DFT results

r2SCAN+rVV10 run on bare β-Ga2O3(010), ligand transfer O* + BF3 → O-BF2* + F*, which hands F to a top Ga atom (originally bonded to 3 O), 1.37 nm² cell (remark: the surface is metastable, as it has a lower form) finished: new F–Ga bond length in the product = 1.74 Å, new B–O bond length in the product = 1.45 Å